Simulation summary

2H-WSe2, complex formed by phosphorus replacing selenium and niobium replacing tungsten, 2H polytype, lattice fixed to experiment, defect charge 0, point group Cs / GGA-PBEsol / average distance between the defect P atom and 2 neighboring W atoms: 2.378 Å